{"compound": "Sc5CoAg4", "space_group": "P4/mmm", "system": "(110) surface, 6.9 Å film", "method": "hybrid DFT (HSE06)", "remark": "doubtful", "spin polarisation near the Fermi level [%]": 12.29}
{"compound": "Sc6GeS5", "space_group": "C2/m", "system": "sulfur-site selenium (site 3 of 3), 1 in 20", "method": "r²SCAN+rVV10", "substitution energy [eV]": 0.73}
{"compound": "Mn3Si4", "space_group": "I4/mmm", "system": "(101) slab, 8.5 Å film", "method": "DFT (r2SCAN)", "surface energy [J/m²]": 1.82}
{"compound": "NbIr", "space_group": "Pmma", "system": "Zr substituting for Nb (site 1 of 2), 1 in 12", "method": "DFT (r2SCAN)", "substitution energy [eV]": -0.24}